* Ag₂In₄Ga (C2/m): r2SCAN meta-GGA colour CIELAB (L*) 92, colour CIELAB (a*) 0.00, colour CIELAB (b*) 1, colour CIELAB (C*) 1
* YCo₂SiC (Cmcm): r2SCAN meta-GGA unscreened plasma energy of free electrons 3.12 eV, least unscreened plasma energy over polarisations 2.72 eV, lowest plasmon 17.71 eV, sunlight absorbed by an opaque piece 49 %, daylight through a 10 nm film 23 %, width of hyperbolic range 0.00 eV
* MnTi₂SbO₈ (Cmmm): r²SCAN+U electron density of states mass 4.8 m_e, effective density of conduction states at 300 K 2.6e+20 per cm³, distance to the next conduction band of its spin 0.63 eV, hole mass 5.5 m_e, hole density of states mass 9.4 m_e, effective density of valence states at 300 K 7.2e+20 per cm³
* C20H10Cl2N2 (C2/c): r²SCAN+rVV10 computed least direct gap 1.78 eV
* BaZnAsO (P-3m1): r2SCAN meta-GGA absorption of a small sphere in water (400 to 700 nm) 4.6 μm²/μm³, absorption of a small sphere in water (700 to 1350 nm) 0.73 μm²/μm³
* Au₃Al (C2/m): r2SCAN meta-GGA plasma frequency 7.18 eV, rms Fermi velocity 11.4 ×10⁵ m/s, resistivity times mean free path 11.5 ×10⁻¹⁶ Ω m², lowest plasma frequency 6.34 eV, highest plasma frequency 7.99 eV, resistivity times mean free path along best axis 9.97 ×10⁻¹⁶ Ω m²
* CaFeCmO₄ (Cmc2₁): r²SCAN+U mean Bader basin volume (Ca) 11.9 Å³, mean Bader basin volume (Fe) 7.1 Å³, mean Bader basin volume (Cm) 17.2 Å³, mean Bader basin volume (O) 13.3 Å³
* SrCaMg₄Pt₂ (Amm2): r2SCAN meta-GGA shear modulus 22.8 GPa, Young's modulus 59.0 GPa, Poisson ratio 0.29, density 5.37 g/cm³, hydrostatic bulk modulus 46.5 GPa, universal anisotropy index 0.29
* Sr₂AgGeSi₂ (Fmmm): r2SCAN meta-GGA interband ε2 (3 eV) 12, interband ε2 (5 eV) 7.2
* La₃InGe (Fmmm): r2SCAN meta-GGA electrons per atom (filled shells, La 5d) 2.1, band centre from the Fermi level (filled shells, La 5d) -1.65 eV, electrons per atom (filled shells, La 4f) 0.2, band centre from the Fermi level (filled shells, La 4f) -1.05 eV, electrons per atom (filled shells, In 5s) 1.1, band centre from the Fermi level (filled shells, In 5s) -5.43 eV
* FePd6 (C2/m): r2SCAN meta-GGA electrons per atom (filled shells, Fe 3d) 6.3, band centre from the Fermi level (filled shells, Fe 3d) -4.03 eV, electrons per atom (filled shells, Pd 4d) 9.3, band centre from the Fermi level (filled shells, Pd 4d) -2.72 eV
* Sc₂Cu₃Au (P4mm): r2SCAN meta-GGA shear modulus 46.0 GPa, Young's modulus 122 GPa, Poisson ratio 0.33, density 8.38 g/cm³, hydrostatic bulk modulus 116 GPa, universal anisotropy index 1.3
* SrBi₃Fe₃TiO₁₂ (R3): r²SCAN+U sizes of spin moments (with spin-orbit coupling, Fe) 3.91 μB
* Ti₃VIn₂ (P-3m1): r2SCAN meta-GGA reflectance (450 nm) 52 %, reflectance (550 nm) 52 %, reflectance (633 nm) 51 %, reflectance (650 nm) 50 %
* SrZn(OH)₄·H₂O (P-1): HSE06 hybrid DFT computed band gap 5.55 eV
* ordered Cs₀.₅Rb₀.₅Cl₃ (P2/m): r²SCAN+rVV10 quadrupole coupling size (Rb) 8.86 MHz, highest NQR line (Rb) 4.43 MHz
* qtz-C₈H₄F₆N₄Zn: r²SCAN+rVV10 electron mass (in the ab plane) 10 m_e, electron mass (along c) 28 m_e
* La6Rh2IrPt (R3): r2SCAN meta-GGA interband ε2 (3 eV) 14, interband ε2 (5 eV) 7.9
* TbMnGe (Pnma): r2SCAN meta-GGA bulk modulus 82 GPa
* LaAu₆Al (P4/mmm): r2SCAN meta-GGA resistivity times mean free path along worst axis 29.9 ×10⁻¹⁶ Ω m²
* La₂AgAuSi₂ (P-6m2): r2SCAN meta-GGA nearest neighbours (Ag–Si) 2.55 Å, nearest neighbours (Au–Si) 2.55 Å, nearest neighbours (La–Si) 3.29 Å
* C14H32N2O8P2 (P-1): r²SCAN+rVV10 shifted to the HSE06 gap refractive index at 589 nm (at 14° from c) 1.58, refractive index at 589 nm (at 36° from b) 1.66, refractive index at 589 nm (at 36° from a) 1.69
* SrAu₆InSb₂ (Cmcm), recoil-free γ-ray resonance absorption by antimony-121: r2SCAN meta-GGA isomer shift against InSb (Sb) -1.20 mm/s, quadrupole coupling (Sb) 4.34 mm/s, field gradient Vzz (Sb) -9.91 ×10²¹ V/m², field gradient's asymmetry (Sb) 0.23
* CaCo3Rh4O12 (Im-3): HSE06 hybrid DFT computed band gap 0.00 eV